Calculated properties

Calculations on rubidium tetrachloroaurate (RbAuCl4) [P2_1/c, no. 14] with DFT (LDA) yield an electron effective mass m* of 0.74 m₀.
Calculations on Ni2TeSe6 [P-31m] with DFT-PBEsol yield a formation energy per atom of -0.17 eV/atom.
With DFT-PBEsol, we obtain for Rb2CuMnCl6 [P-3m1] (remark: doubtful) a formation energy per atom of -1.34 eV/atom.
Calculations on GaNaPH [P6_3mc, no. 186] with DFT (r2SCAN) yield an electron effective mass m* of 0.32 m₀.
Calculations on Ge2Bi2Te5 [Cm, no. 8] (under biaxial strain of +0.8% in the (100) plane) with DFT-PBEsol yield an atomic volume of 31.7 Å^3/atom.
With DFT (r2SCAN), we obtain for ordered InAs0.875Sb0.125 [R3, no. 146] an atomic volume of 26.8 Å^3/atom.
Calculations on intermetallic URhIn [P-62m, no. 189] (under biaxial strain of +0.5% in the (0001) plane) with MACE-MPA-0 (machine-learned potential) yield a strain energy E_s of 0.250 meV per atom and a ⟨σ_∥⟩ (tension positive) of 0.374 GPa.
With DFT (r2SCAN), we obtain for Zn5SnSeTe5 [Cm, no. 8] a ρ_calc of 5.541 g/cm³, a mean nearest-neighbour distance of 2.638 Å, a lattice parameter a of 24.23 Å, a length of lattice vector b of 4.186 Å, a c-axis lattice parameter of 6.872 Å and a cell angle beta (conventional cell) of 90.54 °.
Calculations on intermetallic CoPdAu2Sn4 [C2/m, no. 12] with DFT-PBEsol yield a calculated bandgap energy of 0.00 eV.
With DFT-PBEsol, we obtain for intermetallic Ni2AgAl4 [R3m, no. 160] (in the unit cell of Ni2CuAl4) a calculated bandgap energy of 0.00 eV.
With PET-OMat-S (machine-learned potential), we obtain for intermetallic Co2AuSn [P4/mmm, no. 123] a B_0 of 143 GPa.
With DFT (r2SCAN), we obtain for the nickel vanadium oxide NiVO4 [C2/m, no. 12] a formation energy per atom of -1.86 eV/atom.